Computed values

CuBr(110), reaction Cu* + PMe3(g) → Cu(PMe3)* at a top Cu atom (originally bonded to 3 Br), 1.78 nm² cell; r2SCAN+rVV10 (remark: not checked against measurements; the whole slab distorted, so it may not be the real surface); reaction energy of the ligand's uptake: -1.53 eV
amorphous gallium zinc oxide with an atomic Ga:Zn ratio of 1:2, Ga atom (neighbours O at 1.80, 1.84, 1.85 and 1.85 Å; nearest metal Ga at 3.09 Å), quenched, defect-free, sample ID 7; LAK ΔSCF on r2SCAN geometries (remark: not checked against measurements; a learned potential made the glass); core-level Ga 2p binding-energy shift (relative to its element's mean in the defect-free film): -0.10 eV
bare (0001) face of beta-Si3N4, F atom (bonded to Si of the surface; one of 3 alike) of reacted octafluorocyclobutane (split into C4F5 (on N and Si) and 3 × F (on Si)), surface concentration Γ = 0.67 nm⁻²; PBEsol ΔSCF on r2SCAN+rVV10 geometries (remark: not checked against measurements; the surface is metastable, as it has a lower form; other products may be lower); core-level F 1s binding-energy shift (relative to F bonded to C in gaseous C4F8): -3.50 eV
β-ZrF4(100) bearing one additional ZrF4 unit, reaction Zr(OCH3)3* + F* + CH3OH(g) → Zr(OCH3)4* + HF(g) at the added Zr atom (originally bonded to 6 F), 1.54 nm² supercell; HSE06-D3(BJ)//r2SCAN+rVV10 (remark: not checked against measurements); reaction energy of the ligand's uptake: 0.23 eV
Ti on Zr's site in amorphous Ru50Zr50, mean over sites; PBEsol on r2SCAN geometries (remark: not checked against measurements; a learned potential made the glass; only 1 site gave a value); substitution energy (against bulk Ti and bulk Zr): 0.26 eV
monoclinic ZrO2 (space group No. 14), As_O center, O site in a shell of 3 Zr, mean radius 2.09 Å, charge states +6 and +5 with net moments of 1 μB and 0 μB respectively, the +5 state being metastable; DD-r2SCAN (remark: it has rearranged away from the named sites; one charge is never the lowest (negative U); an unsure charge correction); transition level above valence band (+6/+5): 1.46 eV; transition level below conduction band (+6/+5): 4.55 eV
amorphous In-Ga-Zn-O (In:Ga:Zn = 4:1:1), In atom (with a share of the trapped electrons; neighbours O at 2.11, 2.16, 2.36, 2.38 and 2.50 Å; nearest metal In at 2.90 Å; 2.1 Å from the defect) at an O vacancy (charge 0; the missing O was bonded to 3 In; nearest metals In at 1.7 Å, In at 2.1 Å, In at 2.5 Å, In at 3.1 Å and In at 3.1 Å); LAK on r2SCAN geometries (remark: such values missed their lab check, which had only other elements; a learned potential made the glass; it may ionize in a larger cell); quadrupole coupling C_Q of ¹¹⁵In: 233 MHz; field-gradient asymmetry η: 0.70
the reaction CH3CH2CHC* → CH3CHCHC* + H* on Mo/Si-terminated tetragonal MoSi2(110); optB88-vdW//rev-vdW-DF2 (remark: not checked against measurements); reaction energy (each species adsorbed separately): 0.08 eV
cubic Nb (space group No. 229), hafnium diffusing by the vacancy mechanism, substituting for Nb, as a complex with a vacant Nb site; RPBE on r2SCAN geometries (remark: not checked against measurements); migration barrier (in all three dimensions): 0.60 eV; top of the highest hop in which the guest moves (above the lowest guest-vacancy pair): 0.39 eV; solute-vacancy binding energy (positive if they attract): 0.34 eV
Ge(111), with one H on each top Ge atom, etch step (*Ge)GeF3 → *GeF + GeF2(g) (GeF2 leaving; once the site has reacted with 2 HF), 1.25 nm² cell; transition-state theory on HSE06-D3(BJ)//r2SCAN+rVV10 with a ωB97M-V cluster correction (remark: r2SCAN+rVV10 missed its lab check on barriers); log10 of the rate constant of crossing the barrier in s⁻¹ (25 °C): -5.0; log10 of the rate constant of crossing the barrier in s⁻¹ (250 °C): 3.1; log10 of the rate constant of crossing the barrier in s⁻¹ (600 °C): 7.4
galena (PbS) (space group Fm-3m), Sn on S's site; r2SCAN+rVV10 (remark: the spin is unsure); unpaired electrons (charge +4): 0.0
bare (001) surface of monoclinic HfO2, surface Hf atom (bonded to 6 O, and to F of the adsorbate; 1.0 Å below the adsorbate-free surface's top heavy atom) beside reacted SiF4 (split into F3Si (on Hf and O) and F (on Hf)), surface concentration Γ = 0.95 nm⁻²; r2SCAN ΔSCF on r2SCAN+rVV10 geometries (remark: its lab check passed, but had no case like this; the surface is metastable, as it has a lower form; its calibration, in a metal, may not carry over; other products may be lower; less sure for a transition metal in a compound); core-level Hf 4f7/2 binding energy (from the vacuum level of the adsorbate-free surface, calibrated to one measured line): 22.10 eV
tetragonal PbTiO3 (space group P4mm), Se on O's site, on the 1b site with 1 Ti neighbours at a mean 1.76 Å; DD-RSH-CAM; distance from the Se atom to its nearest neighbour, O (charge +6): 1.69 Å; displacement of the Se atom from the lattice site (charge +6): 1.93 Å; distance from the Se atom to its nearest neighbour, Ti (charge +1): 2.47 Å; displacement of the Se atom from the lattice site (charge +1): 0.03 Å; distance from the Se atom to its nearest neighbour, Ti (charge 0): 2.38 Å; displacement of the Se atom from the lattice site (charge 0): 0.02 Å
clean (111) surface of iridium, band of the skeletal bend at N bonded to two C and two Ir (mixed with the rock of CH3 bonded to N; the highest in wavenumber of 3 such; one mode per cell) at the reacting site before the step SiMe3* → SiMe2* + Me* (earlier: SiMe3(NMe2) dissociates at its bond to NMe2), 1.0 nm² surface cell; r2SCAN+rVV10 (remark: not checked against measurements); infrared intensity (per cell, field normal to the surface): 0.0 km/mol
surface reaction CH3CH2I_ads → C2H5_ads + I_ads on Rh(111) with 5.0 × 10¹⁴ cm⁻² of preadsorbed I, supercell area of 1.01 nm²; harmonic transition-state theory on r2SCAN+rVV10//rev-vdW-DF2 (remark: the same calculation in rev-vdW-DF2 missed its lab check on clean surfaces' barriers; any barrier to entering the layer is left out; the slab's lower magnetic state isn't used); log10 of the reaction probability per collision from the gas (300 °C, if the layer doesn't block it): -3.8
reaction Mo((CH3)3CN)(N(CH3)2)2* → Mo((CH3)3CN)(N(CH3)2)* + N(CH3)2* on Mo/N-terminated β-Mo2N(001); r2SCAN+rVV10//rev-vdW-DF2 (remark: this method puts whole depositions too far uphill; the program warned about an electronic state); reaction energy (each species adsorbed separately): 0.07 eV
initially clean Mo(110) surface with Br at a coverage of 10.7 × 10¹⁴ cm⁻², recoil ejection of Br from the surface, 2.502 eV Br recoil perpendicular to and away from the surface, outermost site, 1 Br–Mo surface bond, cell area 0.84 nm², 0 K, one run; r2SCAN molecular dynamics (remark: the fragment may still share charge with the slab where its flight was stopped); rise of the Br (at 23.08 fs): 0.55 Å; rise of the Br (at 43.15 fs): 1.00 Å; rise of the Br (at 69.83 fs): 1.54 Å; rise of the Br (at 100.22 fs): 2.07 Å; rise of the Br (at 128.87 fs): 2.51 Å; rise of the Br (at 164.87 fs): 3.02 Å
amorphous indium zinc oxide with an atomic In:Zn ratio of 2:1, O atom (bonded to 4 In at 2.15 to 2.37 Å), quenched, defect-free, sample ID 4; HSE06 on r2SCAN geometries (remark: such values missed their lab check; a learned potential made the glass); quadrupole coupling C_Q of ¹⁷O: 3.88 MHz
N substituting for O near the a-HfO2/a-SiO2 interface, z = 1.3 Å into a-HfO2 (z = 0 at interface 1), bonding neighbors: 3 Hf; HISS (remark: one site in one model; shallow levels aren't counted; includes a wider rearrangement of the stack; a more oxidized form may be more stable); stable charge with the Fermi level at the VBM of amorphous HfO2: 5 e; stable charge with the Fermi level at the CBM of amorphous HfO2: -1 e
interstitial Zn in amorphous Cu50Zr50, largest-void insertion with ionic relaxation, mean of the per-site values; PBEsol on r2SCAN geometries (remark: the same calculation in r2SCAN missed its lab check; a learned potential made the glass; other atoms move most in some hops; single hops understate the barrier to diffusion); barrier of the easiest single hop: 0.69 eV
a-In2O3, O atom (bonded to 3 In at 2.06 to 2.18 Å), quenched, defect-free, sample ID 5; HSE06 on r2SCAN geometries (remark: such values missed their lab check; a learned potential made the glass); quadrupole coupling C_Q of ¹⁷O: 4.37 MHz
amorphous La2O3 film on amorphous HfO2, O atom (bonded to 3 La at 2.29 to 2.57 Å; 2.2 Å from the defect's centre; 5.2 Å into the amorphous La2O3 from the interface) at an O vacancy (charge +2; 3.5 Å into the amorphous La2O3 from the interface) in a stack; r2SCAN ΔSCF on HSE06 geometries (remark: atoms' shifts narrowly missed their lab check; one small model of the interface; includes a wider rearrangement of the stack); core-level O 1s binding-energy shift (relative to the same atom without the defect): 0.22 eV
C-substituted o-ZrO2 (Pca2₁, polar) with C on 3.12% of anion sites and compensating vacancies on 3.12% of O sites, σ = 0, Zr32C2O60 cell, lowest unconstrained +P → −P path found for 32 f.u.; r2SCAN+rVV10 (remark: not checked against measurements; its saddle is one of uniform reversal); switching barrier: 44.5 meV per formula unit
clean (111) surface of aluminum, surface Al atom (bonded to 6 Al, and to Pt of the adsorbate; 0.7 Å above the adsorbate-free surface's top heavy atom) beside the adsorbed product of the step Pt(MeCp)Me3 → Pt(MeCp)Me2* + Me*, surface concentration Γ = 0.91 nm⁻²; PBEsol ΔSCF on r2SCAN+rVV10 geometries (remark: its lab check passed, but had no case like this; the product may have lower forms); core-level Al 2p3/2 binding energy (from the Fermi level, calibrated to one measured line): 72.76 eV; core-level Al 2p3/2 binding-energy shift (relative to the substrate's own line): 0.11 eV
rutile SnO2 (space group No. 136), Zn_Sn–Ga_Sn complex, charge -2, spin 1/2, about Cs symmetry, nucleus: Ga with 6 O at 1.93 to 2.09 Å, part of the defect, 2.09 Å from the atom with the most spin; DD-PBE0 on HSE06 geometries (remark: the isotropic part lacks core polarization); isotropic ⁶⁹Ga hyperfine coupling a: -46.1 MHz; axial ⁶⁹Ga hyperfine coupling b (A∥ = a + 2b): -0.36 MHz
transition structure for formation of WO(C2H5)F3 and Al(C2H5)2F via gas-phase ligand exchange of WOF4 with Al(C2H5)3, reaction step 1 of 2 on the singlet potential energy surface; ωB97X-D3(BJ); magnitude of the imaginary frequency: 86 cm-1; total Hirshfeld charge on the first reactant's atoms: 0.19 e
dissociation of adsorbed SiH3N(CH3)2 into adsorbed SiH2N(CH3)2 and H on the Cl-covered, Si-terminated CoSi2(111) surface (9.0 Cl nm⁻²), supercell area of 1.12 nm²; rev-vdW-DF2 (remark: this method missed its lab check on clean surfaces' barriers; the surface itself rearranges; the layer rearranges into a higher form than its reference, and a lower one may exist; may include a further rebuilding of the surface); activation barrier from the adsorbed reactant: 1.22 eV; energy of the transition state relative to the gas-phase reactant: 0.81 eV
HfZrO4 (space group Pc), F on O's site next to F on O's site, polar orthorhombic phase, Hf and Zr in alternate (001) planes, charge +1, spin 1/2, on the O site with 1 Hf and 2 Zr at a mean 2.11 Å and the O site with 2 Hf and 1 Zr at a mean 2.11 Å, about C1 symmetry; r2SCAN on HSE06 geometries (remark: this charge is never the stable one); net spin on all the F atoms: 0.03 electrons; net spin on all the Hf atoms: 0.11 electrons; net spin on all the O atoms: 0.26 electrons; net spin on all the Zr atoms: 0.59 electrons
gaseous Ge(OH)(hfac), name: (hexafluoroacetylacetonato)(hydroxo)germanium; binary-encounter-Bethe (BEB) theory on G0W0 levels//ωB97X-D3(BJ) (remark: this method missed its lab check); peak total electron-impact ionization cross section: 22.9 Å²
AlN, V_Al–B_Al complex, charge 0, C1 symmetry, atom: the defect's B, with 4 N as neighbours; PBEsol at r2SCAN's lattice (remark: the ground state's spin is unsure); single-atom (Einstein) wavenumber (stiffest axis, with all other atoms held): 722 cm-1
TiN(111) slab capped by a complete layer of NH in place of the next N plane, N atom (in C4H13N2Si; bonded to 2 C and Si; accepting an H bond from N; one of 2 alike) of the adsorbed product of the step N-H* + SiH(NMe2)3 → N-SiH(NMe2)2* + HNMe2, surface concentration Γ = 1.08 nm⁻²; PBEsol ΔSCF on r2SCAN+rVV10 geometries (remark: not checked against measurements; an idealized termination; the product may have lower forms; the hole is probably overscreened in this small cell); core-level N 1s binding-energy shift (relative to N bonded to 2 C and Si in gaseous SiH(NMe2)3, after adding the adsorbate-free surface's work function): -1.79 eV
GaN, Li_Ga–Ge_Ga complex, most stable configuration of each charge state; HSEsol (remark: not checked against measurements); lowest principal value of the elastic dipole (positive if it expands the crystal) (charge +1, Fermi level at the valence band top): -1.1 eV; middle principal value of the elastic dipole (positive if it expands the crystal) (charge +1, Fermi level at the valence band top): 2.7 eV; highest principal value of the elastic dipole (positive if it expands the crystal) (charge +1, Fermi level at the valence band top): 6.7 eV